Crystal, Symmetry, Method, Calculated E_gap [eV]
Hg2ZnTe2S, "Cm, No. 8", PBE, 0.0